Simulation summary

crystal	symmetry	system	theory	remark	result	experimental value
CdCu2SiS4	Pmn2_1, No. 31	-	DFT-PBEsol	-	formation energy -0.55 eV per atom	-
TbB2	-	(11-20) film, about 8 Å thick, with Lu for the outermost Tb	DFT-PBEsol	-	net magnetic moment 1.24 μB per atom	-
Ga5InP5As	Cm, No. 8	Se dopant on a P site (SeP) (site 5 of 5), on 1 of 15 sublattice sites	DFT-PBEsol	-	theoretical widest gap near the Fermi level 0.321 eV; theoretical gap between filled and empty levels 0.000 eV	-
Y2CuGa intermetallic	-	slab cut parallel to the (110) plane, ca. 7 Å thick	hybrid DFT (HSE06)	-	theoretical band gap 0.00 eV	-
PdPbF6	R-3m	-	evGW0@r2SCAN	-	theoretical band gap 5.09 eV	-
Li2Sb (lithium antimonide)	P-62c, No. 190	Ga dopant on a Sb site (GaSb) (11-fold site), on 1 of 12 sublattice sites	hybrid DFT (HSE06)	doubtful: the moment doesn't fit the electron count, so bands are partly filled on this k-mesh	theoretical gap between filled and empty levels 0.000 eV; net spin moment of the cell 1.5 μB; largest spin moment on one atom 0.269 μB	-
Ti6N5 (titanium nitride)	C2/m, No. 12	-	DFT (r2SCAN)	-	volume 10.3 Å³ per atom	-
Mg5Ni intermetallic	P-62m, No. 189	neutral antisite Mg on the Ni sublattice (MgNi), supercell of 36 atoms, under nickel-rich conditions	MACE-MPA-0 (machine-learned potential)	-	formation energy 0.29 eV	-
CdIrRhAl intermetallic	F-43m, No. 216	-	DFT (r2SCAN)	-	volume 15.0 Å³ per atom	-
Cr2Ir9Ni intermetallic	P4/mmm, No. 123	neutral Cr vacancy (VCr), 48-atom supercell	DFT (r2SCAN)	doubtful	mean outward shift of the defect site's first shell of neighbours -0.011 Å; largest shift of a host atom 0.046 Å	-
Y5Ge3	P63/mcm	Pt substituting for Ge, 1 in 12	r2SCAN+SOC	-	density of states within about 0.4 eV of the Fermi level 0.585 states/eV per atom	-
TiTa2Se4	C2/m	-	PET-OMat-S (machine-learned potential)	-	lowest optical phonon at the zone centre (negative if imaginary) 89.86 cm⁻¹	-
TiTa6Nb2 intermetallic	P-3m1, No. 164	(0001)-oriented surface, 17.0 Å thick	hybrid DFT (HSE06)	-	density of states within about 0.2 eV of the Fermi level 1.155 states/eV per atom	-
Si11C	P-4m2, No. 115	neutral interstitial Cu atom (Cu(i)), 48-atom supercell	GFN1-xTB (tight binding)	-	density of states within about 0.4 eV of the Fermi level 0.194 states/eV per atom	-
Sn5S8Se2	P-3m1, No. 164	Br dopant on a S site (BrS) (site 3 of 4), on 1 of 24 sublattice sites	r2SCAN+D3(BJ)	doubtful: the moment doesn't fit the electron count, so bands are partly filled on this k-mesh	net spin moment of the cell 0.520 μB; largest spin moment on one atom 0.047 μB	-
MgLa2Au3Ga4 intermetallic	P-4m2, No. 115	neutral Ga vacancy (VGa) (site 2 of 3), 30-atom cell, chemical potentials of the pure elements	PET-OMat-S (machine-learned potential)	-	formation energy 1.35 eV	-
CrIr4Rh2Pd intermetallic	P-4m2, No. 115	-	DFT-PBEsol	-	volume 13.6 Å³ per atom	-
W3S4Te2	Cm, No. 8	nanosheet, 1-layer-thick film	r2SCAN+D3(BJ)	-	theoretical smallest direct gap 1.747 eV	-
HfSn3S2Se6	Pm	-	r2SCAN+D3(BJ)	-	lattice constant a 6.548 Å; lattice constant b 3.767 Å; lattice constant c 12.38 Å	-
Ge2SeTe	-	Li dopant on a Ge site (LiGe) (3-fold site) in a sheet, 25% Li-doped	DFT (LDA)	doubtful	work function 4.60 eV	-
Zr2TiN (zirconium titanium nitride)	P6_3/mmc, No. 194	-	r2SCAN+D3(BJ)-ATM+SOC	-	density of states within about 0.2 eV of the Fermi level 0.789 states/eV per atom	-
Ti3AuN (titanium gold nitride)	Pm-3m, No. 221	-	r2SCAN+rVV10	-	density of states within about 0.4 eV of the Fermi level 0.647 states/eV per atom; spin polarisation near the Fermi level 38.87 %; largest spin moment on one atom 0.265 μB	-
Pd6Au5Al intermetallic	Immm, No. 71	(001)-oriented surface, 18.7 Å thick	r2SCAN+SOC	-	density of states within about 0.2 eV of the Fermi level 0.327 states/eV per atom	-
ZnCuP2O7	C2/c, No. 15	-	DFT-PBEsol	-	largest spin moment on one atom 0.648 μB	-
ZrPd2Sb (zirconium palladium antimonide)	P6_3/mmc, No. 194	neutral Zr vacancy (VZr), 32-atom cell, chemical potentials of the pure elements	hybrid DFT (HSE06)	doubtful: it includes the strain energy of another functional's geometry	formation energy 3.35 eV	-
TiNb4Ge3 (titanium niobium germanide)	I4/mcm, No. 140	-	DFT (r2SCAN)	-	formation energy -0.59 eV per atom	-
SrBi2O6 (strontium bismuth oxide)	P-31m, No. 162	Ge dopant on a Bi site (GeBi), on 1 of 6 sublattice sites	r2SCAN+D3(BJ)-ATM	-	theoretical widest gap near the Fermi level 1.568 eV; theoretical gap between filled and empty levels 0.000 eV	undoped SrBi2O6 (P-31m): optical gap = 2.0 eV (diffuse reflectance)
Ge9C	Imm2, No. 44	-	DFT (r2SCAN)	-	lattice constant a 3.860 Å; lattice constant b 19.35 Å; lattice constant c 5.442 Å; density 5.438 g/cm³; mean distance to the nearest neighbour 2.276 Å; shortest distance between two atoms 2.011 Å	-
Ti2Hf3C2N3	Imm2, No. 44	(010)-oriented surface, 6.7 Å thick	hybrid DFT (HSE06)	doubtful: it includes the strain energy of another functional's geometry	surface energy 1.58 J/m²	-
GeSi5C5Sn	Pm	P substituting for Sn, 1 in 4	r2SCAN+SOC	-	density of states within about 0.4 eV of the Fermi level 0.094 states/eV per atom	-
Ni5SiSe2	-	neutral antisite Ni on the Se sublattice (NiSe) in a sheet, 32-atom cell, chemical potentials of the pure elements	DFT (LDA)	doubtful: it includes the strain energy of another functional's geometry	formation energy 3.40 eV	-
LiO2 (lithium oxide)	Pa-3, No. 205	(001)-oriented surface, 12.0 Å thick	DFT-PBEsol	doubtful: the cells may be in different spin or electronic states, so their differences needn't come from the stated change	surface energy -0.32 J/m²	-